Calculated properties

formula  system  functional  remark  result
gaseous Cr(CO)4(PH3)  name: tetracarbonyl(phosphine)chromium  B2GP-PLYP-D3(BJ)//ωB97X-D3(BJ)  not checked against measurements; the double hybrid and the other functionals disagree; this method's vertical and adiabatic electronic energies are in an impossible order, so at least one is poor  vertical ionisation energy (VIE) 8.47 eV
gaseous TaCl4(OMe)  name: tetrachloro(methoxo)tantalum  CCSD(T)//ωB97X-D3(BJ)  not checked against measurements  vertical ionisation energy (VIE) 10.80 eV; adiabatic ionization energy 9.85 eV; electron affinity (vertical) 1.23 eV; EA_adiab 2.11 eV; anion vertical electron detachment energy (VEDE) 2.38 eV